We ran LDA on TaTiHf2S2Te5Se (Pm) (remark: doubtful: it includes the strain energy of another functional's geometry) and found that its energy of mixing ΔE_mix (reference states: Hf3TaS2Te5Se and Ti3TaS2Te5Se, both in space group Pm) is -4.569 meV atom⁻¹.